We ran r²SCAN on Be_W in WC (tungsten carbide) (P-6m2) and found that its q_Bader(Be) is 1.63 e, its Be site moment, m(Be) is 0 μB, its defect relaxation volume is -2.0 Å3, its d_min(Be-C) is 2.02 Å and its d_min(Be-W) is 2.50 Å.